Simulation summary

Compound, Symmetry, System, Functional, WF [eV]
rhombohedral Ni3Se2, R32, "(10-10) surface, 8.6 Å film", HSEsol, 5.22
Y8Al, I4/mmm, "(110) surface, 22.1 Å film", GGA-PBEsol, 3.04
(110)-oriented MgHf2S4 surface, C2/m, thickness t = 10.2 Å, BLYP, 3.88
WC-type ZrSe, P-6m2, "(11-20) surface, 10.6 Å film", GGA-PBEsol, 3.48